1. CH3N(CH2)CH2CH2N(CH3)CH3 adsorbed on Al/Co-terminated CoAl(110) precovered with 2.2 I per nm², 0.91 nm² cell: rev-vdW-DF2 nearest-neighbour C_ads–Co_surf distance 2.09 Å, nearest-neighbour C_ads–Al_surf distance 2.41 Å, nearest-neighbour H_ads–Co_surf distance 1.70 Å, nearest-neighbour N_ads–Al_surf distance 2.12 Å, maximum C–H bond distance in the adsorbate 1.18 Å, maximum C–N bond distance in the adsorbate 1.52 Å